r2SCAN molecular dynamics predicts that the recoil ejection of GeH2 from the surface of H-passivated Si0.5Ge0.5(100)-2×1 (one H on every dimer atom) after an uptake of 2.4 HCl/nm² (kick along the outward normal to the group GeH2 as a whole, which has 2 Ge-Ge bonds to the surface and whose Ge lies 3.11 Å below the highest atom, 1.22 nm² cell at 0 K, one trajectory after a recoil of 5.174 eV) has a kinetic energy of GeH2 along the surface normal at t = 16.19 fs of 4.19 eV, a kinetic energy of GeH2 along the surface normal at t = 31.59 fs of 2.75 eV, a kinetic energy of GeH2 along the surface normal at t = 53.59 fs of 1.25 eV, a kinetic energy of GeH2 along the surface normal at t = 91.53 fs of 0.37 eV, a kinetic energy of GeH2 along the surface normal at t = 146.98 fs of 0.38 eV and a kinetic energy of GeH2 along the surface normal at t = 196.54 fs of 0.36 eV.